Tl₃HSe₂O₈ (C2/m, No. 12) | DFT (r2SCAN) | E_form -0.88 eV per atom
Y₃TeSe₂ (P3̄m1, No. 164) | r2SCAN+rVV10 | E_form -1.87 eV per atom
Pd6CuSb (P4/mmm) | DFT (r2SCAN) | E_form -0.22 eV per atom
Na2NiIrO4 (P2/m) | r2SCAN+U | E_form -1.41 eV per atom
BaFeRuO6 (P312) | r2SCAN+U | E_form -1.65 eV per atom
HfCo₃Si₂ (P6/mmm, No. 191) | DFT (r2SCAN) | E_form -0.56 eV per atom
Tl₂Ge₂O₇ (Fd3̄m, No. 227) | DFT (r2SCAN) | E_form -1.35 eV per atom
Rb₃HI₂ (P3̄m1, No. 164) | r2SCAN+rVV10 | E_form -1.20 eV per atom
Cs₂CeInCl₆ (Pmmn, No. 59) | r2SCAN+U | E_form -2.18 eV per atom
Ca₂NbN₃ (C2/c, No. 15) | DFT (r2SCAN) | E_form -1.41 eV per atom
silver bismuth diselenide (P3̄m1, No. 164) | r2SCAN+rVV10 | E_form -0.30 eV per atom
Zr4IrN2 (Cmcm) | DFT (r2SCAN) | E_form -1.44 eV per atom
C₇H₄O₆Ru (P2₁/c, No. 14) | r2SCAN+rVV10 | E_form -0.59 eV per atom
Cs₃Sn₂I₄Cl₃ (Imm2, No. 44) | r2SCAN+rVV10 | E_form -1.43 eV per atom
Ag₂HfIn (Fm3̄m, No. 225) | DFT (r2SCAN) | E_form -0.05 eV per atom
Sr₂Ag₃Au (Fmmm, No. 69) | DFT (r2SCAN) | E_form -0.42 eV per atom
CaSnRuO₆ (P3̄1c, No. 163) | DFT (r2SCAN) | E_form -1.73 eV per atom
Hf₃Zr₃CrBi₂ (P6̄2m, No. 189) | DFT (r2SCAN) | E_form -0.17 eV per atom
Rb₄La₃BiS₈ (R3̄m, No. 166) | r2SCAN+rVV10 | E_form -1.88 eV per atom
KTl₃U₂S₆ (C2/m, No. 12) | r2SCAN+rVV10 | E_form -1.26 eV per atom
C₁₀H₁₁CoNO₈ (P2₁, No. 4) | r2SCAN+rVV10 | E_form -0.64 eV per atom
BaBe₂AsP (I4mm, No. 107) | DFT (r2SCAN) | E_form -0.81 eV per atom
CsNaMg2P2 (P4mm) | r2SCAN+rVV10 | E_form -0.74 eV per atom
BaLuAgTe₃ (Cmcm, No. 63) | r2SCAN+rVV10 | E_form -1.42 eV per atom